Simulation summary

formula; space group; theory; result
Cu2 Ru1 Y8; C2/m; DFT (r2SCAN); "electric field gradient (EFG) Vzz at ruthenium nuclei 4.96 ×10²¹ V/m²; Ru-site field-gradient asymmetry parameter 0.84; Ru quadrupolar coupling constant CQ (absolute value) 55.2 MHz; highest zero-field quadrupole resonance frequency of the Ru nuclei 15.0 MHz; electric field gradient (EFG) Vzz at copper nuclei -3.90 ×10²¹ V/m²; Cu-site field-gradient asymmetry parameter 0.42"
Cl6 Cs3 Ge1; P2_1/c; r²SCAN+rVV10; "electric field gradient (EFG) Vzz at germanium nuclei 0.57 ×10²¹ V/m²; Ge-site field-gradient asymmetry parameter 0.24; Ge quadrupolar coupling constant CQ (absolute value) 2.72 MHz; highest zero-field quadrupole resonance frequency of the Ge nuclei 0.450 MHz"
TiCr2B4; Immm; DFT (r2SCAN); "electric field gradient (EFG) Vzz at titanium nuclei -1.33 ×10²¹ V/m²; Ti-site field-gradient asymmetry parameter 0.46; Ti quadrupolar coupling constant CQ (absolute value) 7.92 MHz; highest zero-field quadrupole resonance frequency of the Ti nuclei 1.66 MHz; electric field gradient (EFG) Vzz at chromium nuclei -2.26 ×10²¹ V/m²; Cr-site field-gradient asymmetry parameter 0.45"
Al1 Au2 Ca1; R-3m; DFT (r2SCAN); "electric field gradient (EFG) Vzz at calcium nuclei -1.88 ×10²¹ V/m²; Ca-site field-gradient asymmetry parameter 0.00; Ca quadrupolar coupling constant CQ (absolute value) 1.85 MHz; highest zero-field quadrupole resonance frequency of the Ca nuclei 0.397 MHz; electric field gradient (EFG) Vzz at aluminum nuclei 3.47 ×10²¹ V/m²; Al-site field-gradient asymmetry parameter 0.00"
Co1 S1; P4/nmm; r²SCAN+rVV10; "electric field gradient (EFG) Vzz at cobalt nuclei -1.50 ×10²¹ V/m²; Co-site field-gradient asymmetry parameter 0.00; Co quadrupolar coupling constant CQ (absolute value) 15.3 MHz; highest zero-field quadrupole resonance frequency of the Co nuclei 3.27 MHz; electric field gradient (EFG) Vzz at sulfur nuclei -2.45 ×10²¹ V/m²; S-site field-gradient asymmetry parameter 0.00"
In1 Mg1 Sc2; Pmmm; DFT (r2SCAN); "electric field gradient (EFG) Vzz at scandium nuclei 0.91 ×10²¹ V/m²; Sc-site field-gradient asymmetry parameter 0.18; Sc quadrupolar coupling constant CQ (absolute value) 4.85 MHz; highest zero-field quadrupole resonance frequency of the Sc nuclei 1.03 MHz; electric field gradient (EFG) Vzz at magnesium nuclei 0.73 ×10²¹ V/m²; Mg-site field-gradient asymmetry parameter 0.47"
C14H6Cl2F4N6; P2_1/c; r²SCAN+rVV10; "electric field gradient (EFG) Vzz at chlorine nuclei 35.8 ×10²¹ V/m²; Cl-site field-gradient asymmetry parameter 0.09; Cl quadrupolar coupling constant CQ (absolute value) 70.7 MHz; highest zero-field quadrupole resonance frequency of the Cl nuclei 35.4 MHz"
Al1 Ni2 Y1; R-3m; DFT (r2SCAN); "electric field gradient (EFG) Vzz at yttrium nuclei -8.00 ×10²¹ V/m²; Y-site field-gradient asymmetry parameter 0.00; electric field gradient (EFG) Vzz at nickel nuclei 4.72 ×10²¹ V/m²; Ni-site field-gradient asymmetry parameter 0.00; Ni quadrupolar coupling constant CQ (absolute value) 18.5 MHz; highest zero-field quadrupole resonance frequency of the Ni nuclei 9.25 MHz"
Mo1 Nb5; Cmmm; DFT (r2SCAN); "electric field gradient (EFG) Vzz at molybdenum nuclei 0.76 ×10²¹ V/m²; Mo-site field-gradient asymmetry parameter 0.73; Mo quadrupolar coupling constant CQ (absolute value) 0.402 MHz; highest zero-field quadrupole resonance frequency of the Mo nuclei 0.111 MHz"
Br6 In1 Mg1 Rb1; P-31c; r²SCAN+rVV10; "electric field gradient (EFG) Vzz at rubidium nuclei -2.57 ×10²¹ V/m²; Rb-site field-gradient asymmetry parameter 0.00; Rb quadrupolar coupling constant CQ (absolute value) 8.30 MHz; highest zero-field quadrupole resonance frequency of the Rb nuclei 4.15 MHz; electric field gradient (EFG) Vzz at magnesium nuclei -0.008 ×10²¹ V/m²; Mg-site field-gradient asymmetry parameter 0.00"
Cu1 Ta1 Zn1; I4mm; DFT (r2SCAN); "electric field gradient (EFG) Vzz at tantalum nuclei 15.5 ×10²¹ V/m²; Ta-site field-gradient asymmetry parameter 0.00; Ta quadrupolar coupling constant CQ (absolute value) 1191 MHz; highest zero-field quadrupole resonance frequency of the Ta nuclei 255 MHz; electric field gradient (EFG) Vzz at copper nuclei -1.37 ×10²¹ V/m²; Cu-site field-gradient asymmetry parameter 0.00"
Ba2 Bi1 Se4; Pbam; r²SCAN+rVV10; "electric field gradient (EFG) Vzz at barium nuclei -7.33 ×10²¹ V/m²; Ba-site field-gradient asymmetry parameter 0.37; Ba quadrupolar coupling constant CQ (absolute value) 41.8 MHz; highest zero-field quadrupole resonance frequency of the Ba nuclei 21.4 MHz; electric field gradient (EFG) Vzz at bismuth nuclei -22.2 ×10²¹ V/m²; Bi-site field-gradient asymmetry parameter 0.08"